First-principles data

Within r²SCAN, AlCoCu3Ta [R3m] is found to have a ΔEf of -0.03 eV atom⁻¹. HfZrO4 [I41md] was studied in MACE-MPA-0 (machine-learned potential), where its ΔEf equals -3.59 eV atom⁻¹. Within GGA-PBEsol, Ag4Ta [I4/m] is found to have a ΔEf of 0.32 eV atom⁻¹. Within GGA-PBEsol, AuBi4Pd2 [R-3m] is found to have a ΔEf of -0.22 eV atom⁻¹. Within PET-OMat-S (machine-learned potential), BaCa5As6 [Amm2] is found to have a ΔEf of -1.03 eV atom⁻¹. Al2AsGa6Sb7 [Cm] was studied in r²SCAN, where its ΔEf equals -0.25 eV atom⁻¹. Within GGA-PBEsol, Co5Ni2Pt [Cm] is found to have a ΔEf of 0.01 eV atom⁻¹. Within r²SCAN, BaCa2Mg [P4/mmm] is found to have a ΔEf of 0.00 eV atom⁻¹. Au5LuY2 [Amm2] was studied in optB88-vdW (remark: doubtful), where its ΔEf equals -0.85 eV atom⁻¹. A sheet of Bi2GeSe4 [R3m] (1 layer thick) was studied in r²SCAN+rVV10, where its ΔEf equals -0.29 eV atom⁻¹. AgAuGe4P4 [P2/c] was studied in PET-OMAD-S (machine-learned potential), where its ΔEf equals 0.13 eV atom⁻¹. CoSc2Si2 [C2/m] was studied in HSE (remark: doubtful: it includes the strain energy of another functional's geometry), where its ΔEf equals -0.78 eV atom⁻¹. Within r²SCAN+SOC, C2PSbTi4 [P-6m2] (remark: doubtful: it includes the strain energy of another functional's geometry) is found to have a ΔEf of -0.99 eV atom⁻¹. MoPt5V4 [P4/mmm] was studied in vdW-DF3-opt2 (remark: doubtful: it includes the strain energy of another functional's geometry), where its ΔEf equals -0.51 eV atom⁻¹. Within DFT-LDA, CdHg2Se3 [Cc] (remark: doubtful: it includes the strain energy of another functional's geometry) is found to have a ΔEf of -0.30 eV atom⁻¹. Pt4SSe5Te2 [P1] was studied in MACE-MPA-0 (machine-learned potential) (remark: doubtful: it includes the strain energy of another functional's geometry), where its ΔEf equals -0.35 eV atom⁻¹.